TiS [P-6m2], Re substituting for Ti, 1 in 18 / r²SCAN / electronic density of states near the Fermi level (within about 0.4 eV): 0.379 states/eV per atom
AlB2-type YB2, O-for-B substitution (OB), 1 in 16 / GGA-PBEsol / electronic density of states near the Fermi level (within about 0.4 eV): 0.277 states/eV per atom
RhPtNi2Ge2 [P4mm], Al substituting for Ge (next to 4 Ni, 4 Pt and 1 Rh), 12.5% Al / TM / electronic density of states near the Fermi level (within about 0.4 eV): 0.565 states/eV per atom
tetragonal Ga2LiSc2 [#127] / HSE / electronic density of states near the Fermi level (within about 0.4 eV): 0.561 states/eV per atom
rhombohedral LaMg8Ca3 [#160], neutral Ca self-interstitial (Ca_i), 48-atom cell / HSE / electronic density of states near the Fermi level (within about 0.4 eV): 0.564 states/eV per atom
hexagonal AlAuHf [#187] / r²SCAN (remark: doubtful) / electronic density of states near the Fermi level (within about 0.4 eV): 0.451 states/eV per atom
MgY2N [P63/mmc] / LDA / electronic density of states near the Fermi level (within about 0.4 eV): 0.844 states/eV per atom
monoclinic Al2Zn4Ag3 [#12] / GGA-PBEsol / electronic density of states near the Fermi level (within about 0.4 eV): 0.311 states/eV per atom